Calculated properties

solid B3N3H12 (SMILES [BH2-]1[NH2+][BH2-][NH2+][BH2-][NH2+]1) (molecular crystal, space group Pbcm, 4 formula units per primitive cell) was studied in rev-vdW-DF2, where its mean B-N bond length equals 1.578 Å, its shortest intermolecular B-H contact equals 2.46 Å, its shortest intermolecular H-H contact equals 2.01 Å and its shortest intermolecular B-B contact equals 3.63 Å.
solid C9H27B3N6 (SMILES CN(C)B1N(C)B(N(C)C)N(C)B(N(C)C)N1C) (P-1 phase, molecular solid, 2 formula units in each primitive cell) was studied in rev-vdW-DF2, where its mean B-N bond length equals 1.451 Å, its shortest intermolecular H-H contact equals 2.00 Å, its shortest intermolecular B-H contact equals 2.79 Å and its shortest intermolecular C-B contact equals 3.54 Å.